{"formula": "3C-silicon carbide", "sg": "No. 216", "case": "scandium atom occupying a carbon lattice site (ScC), charge state +3, off-site Sc (interstitial–vacancy-like), free-carrier scattering neglected, defect concentration 1×10²⁰ cm⁻³", "xc": "r2SCAN + T-matrix and Boltzmann transport", "remark": "this method missed its lab check on dopants that give free carriers; the defect's scattering is probably a little low; rough, as an atom is too loosely held to be harmonic", "lattice thermal conductivity at room temperature with a boundary scattering length of 20 nm [W/mK]": 25.8, "lattice thermal conductivity at room temperature with a boundary scattering length of 100 nm [W/mK]": 49.7, "lattice thermal conductivity at room temperature with a boundary scattering length of 1000 nm [W/mK]": 76.4}